First-principles data

| formula | space group | system | functional | remark | result |
|---|---|---|---|---|---|
| ordered Ga₀.₅Al₀.₅As | P3m1 | neutral vacant As site (site 1 of 6), 48-atom cell, chemical potentials of the pure elements | PET-OMat-S (machine-learned potential) | - | formation energy 3.5 eV |
| GeS2 | P42/nmc | sheet, 2 layers | HSE06@PBE | - | ionization potential 6.3 eV |
| chalcopyrite lithium gallium telluride | I4̄2d | - | LDA | doubtful: it includes the strain energy of another functional's geometry | formation energy -0.6 eV per atom |
| ordered Mg₀.₂Cd₀.₂Zn₀.₆Se | R3m | N atom occupying a Se lattice site (site 4 of 5), 20% N substitution | PBE | - | lattice constant c 50.19 Å; mean distance from the doped site to its 4 nearest neighbours 2.392 Å; change in volume per atom -6.639 % |